First-principles data

crystal & system & theory & remark & result \\
\hline
low-density amorphous structure of InGaZnO$_4$ at 5.53 grams per cubic centimetre & In atom (neighbours O at 2.03, 2.15, 2.15 and 2.31 Å; H at 1.81 Å; nearest metal Zn at 3.16 Å; 1.81 Å from the defect) at an O vacancy holding two H (charge 0; as two H on metals; the missing O was bonded to 2 In and 2 Zn; nearest metals In at 2.0 Å, Zn at 2.2 Å, In at 2.3 Å, Zn at 2.5 Å and Zn at 3.5 Å) & r2SCAN meta-GGA & not checked against measurements; a learned potential made the glass; with the core hole its sign may differ & initial-state In 1s binding energy relative to the average for indium in the defect-free film 0.36 eV; initial-state In 1s core-level binding energy shift relative to the same atom in the defect-free structure 0.35 eV \\
a-InGaZnO (In:Ga:Zn = 1:1:4) & Ga atom (bonded to 5 O; 3.62 Å from the defect) at an O vacancy (charge +2; the missing O was bonded to 1 In and 3 Zn; nearest metals Zn at 2.4 Å, Zn at 2.4 Å, Zn at 2.4 Å, In at 2.6 Å and Zn at 3.1 Å) & r2SCAN meta-GGA & not checked against measurements; a learned potential made the glass; includes a lasting rearrangement of the glass; without the cell's charged background, about 0.2 eV higher per unit of positive charge; with the core hole its sign may differ & initial-state Ga 1s binding energy relative to the average for gallium in the defect-free film 0.03 eV; initial-state Ga 1s core-level binding energy shift relative to the same atom in the defect-free structure 0.07 eV \\